DFT results

Within optB88-vdW//r2SCAN+rVV10, HfCl4 adsorbed on a full inhibitor layer of butanethiol (bound by BuSH + OH* → C4H9S* + H2O; 3.8 per nm²), less one molecule per cell, on hydroxylated monoclinic HfO2(-111) surface with 2.3 terminal and 2.3 bridging OH groups per nm² (1.31 nm² supercell) (remark: not checked against measurements) is found to have a molecular E_ads, negative for exothermic adsorption of -1.85 eV.